With DFT (r2SCAN), we obtain for the N_O defect in amorphous InGaZnO₄ with a low mass density of 5.53 g cm⁻³ (at an O site originally bonded to Ga at 1.83 Å, Zn at 1.98 Å, In at 2.16 Å, Zn at 2.49 Å) (remark: a learned potential made the glass; not checked against measurements, and a related check on crystals missed; the RPA puts such levels lower in energy; one site in one model) a (+1/-1) charge transition level below the CBM of 0.92 eV. With HSE06 (relaxed in HSE06), we obtain for substitutional F at the O site in a-InGaZnO with In:Ga:Zn = 5:1:6 (mean over sites) (remark: a learned potential made the glass; not checked against measurements; some sites trap no further electrons; some of its traps are shallow in r2SCAN, and may ionise in a larger cell) a (+1/-1) charge transition level below the CBM of -0.88 eV. Calculations on interstitial O in amorphous In-Ga oxide (In:Ga = 2:1) (at a site where it rests at charge 0 as a peroxide ion, with O bonded to In at 2.14 Å, In at 2.15 Å, and O bonded to In at 2.27 Å, In at 2.28 Å, In at 2.63 Å) with hybrid DFT (HSE06) (remark: a learned potential made the glass; not checked against measurements, and a related check on crystals missed; a single hole may be bound too weakly; one site in one model; includes a lasting rearrangement of the glass; a lower form of another sort isn't counted) yield a (0/-1) charge transition level below the CBM of -0.23 eV and a (0/-1) charge transition level above the VBM of 2.49 eV. With HISS, we obtain for N_O in amorphous In-Zn oxide (In:Zn = 1:1) (at an O site originally bonded to Zn at 1.95 Å, In at 2.07 Å, Zn at 2.08 Å, In at 2.14 Å) (remark: a learned potential made the glass; not checked against measurements, and a related check on crystals missed; one site in one model) a (+1/-1) charge transition level below the CBM of 1.52 eV and a (+1/-1) charge transition level above the VBM of 1.31 eV.